Computed values

polar orthorhombic (Pca21) ZrO2 with Ba on 3.12% of the cation sites and compensating vacancies on 1.56% of the O sites ((001) film at -2% biaxial strain, one quasi-random Zr31BaO63 cell) was studied in LDA (remark: not checked against measurements), where its unit-cell dimension a equals 5.127 Å, its b equals 4.917 Å and its unit-cell parameter c equals 5.129 Å.

the gas-phase reaction PH2(hmds) → PH + SiMe3(NHSiMe3) (hmds: bis(trimethylsilyl)amido) was studied in PBE0-D3(BJ) (remark: not checked against measurements), where its enthalpy change of the reaction at 298 K equals 197.9 kJ mol⁻¹ and its entropy change of the reaction at 298 K and 1 bar equals 167 J/(mol K).

Within one-shot HSE06 on r²SCAN+rVV10 orbitals and geometries, a free-standing (111) slab of polar orthorhombic (Pca21) ZrO<sub>2</sub> with 10 cation layers (polarized along c, with OH⁻ and H⁺ bound to the positive and negative surfaces respectively, each at a coverage of 1 per 46 Å²) (remark: not checked against measurements; sensitive to the arrangement of H) is found to have an ionisation energy minus that of the adsorbate-free film (taken from the bulk valence band edge, mean of both sides) of -0.76 eV.

Within ωB97M-V//ωB97X-D3(BJ), gaseous [InI3]2 (name: indium triiodide dimer) (remark: not checked against measurements) is found to have a vertical IP of 9.21 eV, an adiabatic ionization potential with rearrangement of the cation of 8.48 eV and an adiabatic electron affinity of 2.77 eV.

The band of the symmetric C-H stretch of CH3 bonded to Si (3 modes per cell) at the reacting site after the step N-H* + SiMe3(NMe2) → N-SiMe3* + HNMe2 on AlN(10-10), with one NH2 on each top Al and one H on each top N (0.9 nm² cell) was studied in PBEsol (remark: the product may have lower forms), where its mean harmonic wavenumber weighted by IR intensity equals 2940 1/cm.

a free-standing (010) slab of polar orthorhombic (Pca21) Hf<sub>0.5</sub>Zr<sub>0.5</sub>O<sub>2</sub> with 4 cation layers (polar axis c, Hf and Zr in alternate planes, in-plane lattice relaxed, with areas as cut, bare) was studied in r²SCAN on r²SCAN+rVV10 geometries (remark: not checked against measurements), where its γ<sub>surf</sub> (mean of both faces) equals 1.91 J/m2, its energy with respect to the bulk monoclinic (P21/c) phase equals 846.0 meV per cation, its parent-crystal ΔE vs. bulk monoclinic (P21/c) equals 54.6 meV per cation and its magnitude of the vacuum-level offset between the two faces equals 0.00 eV.

An O atom (bonded to 2 In and 1 Ga; 3.83 Å from the defect) at an O vacancy holding one H (charge +1; as H on metal; the missing O was bonded to 3 In and 1 Ga; nearest metals Ga at 1.8 Å, In at 2.3 Å, In at 2.4 Å, In at 2.8 Å and In at 3.7 Å) in non-crystalline In-Ga oxide of metal composition In:Ga = 3:1 was studied in r²SCAN (remark: such values missed their lab check; a learned potential made the glass), where its nuclear quadrupole coupling constant C_Q of ¹⁷O equals 5.29 MHz and its asymmetry η<sub>Q</sub> of the quadrupole coupling tensor equals 0.28.

Within optB88-vdW//r²SCAN+rVV10, the reaction [C5H7O2]* + Ru(chd)(CO)3 → [C5H7O2]Ru(chd)(CO)2* + CO (Ru(chd)(CO)3 = tricarbonyl(1,3-cyclohexadiene)ruthenium) at a full inhibitor layer of acetylacetone (enol) (bound by Hacac → C5H7O2* + ½ H2; 3.4 per nm²) on clean (100) surface of TiN (supercell area of 1.78 nm²) (remark: not checked against measurements; a structure isn't fully relaxed; from a constrained structure, not a true saddle) is found to have a saddle-point energy relative to the isolated reactants of 5.00 eV.